Calculated properties

Si vacancy near the nitrided SiO₂/4H-SiC interfaces on both polar faces, 5.8 Å into the 4H-SiC from interface 1, the Si face, (0001), of 4H-SiC against nitrided SiO2, at a site bonded to 4 C / r²SCAN (remark: one site in one model; the same calculation in HSE06 missed its lab check) / defect effective U parameter centered on charge state -2: 0.77 eV / defect effective U parameter centered on charge state -3: 0.35 eV